Simulation summary

transition-state theory on ωB97M-V//r²SCAN+rVV10 gives the reaction SiH4 → SiH3* + H* on dried a-SiO2 with strained, exposed Si sites and 1.4 free OH/nm² (1.45 nm² cell, gas at 10 Pa) (remark: r2SCAN+rVV10 missed its lab check on sticking probabilities; one patch of a glass that a learned potential made; the slab has a lower form; with estimated vibrations) a log10 of the rate constant of the reaction from the adsorbed state in s⁻¹ (250 °C) of 6.5.
binary-encounter-Bethe (BEB) theory on Hartree-Fock orbitals with an ωB97M-V threshold gives gaseous GeCl3(NCO) (name: trichloro(isocyanato)germane) (remark: not checked against measurements) a peak total electron-impact ionization cross section of 14.7 Å² and an electron energy at the peak of the ionization cross section of 79 eV.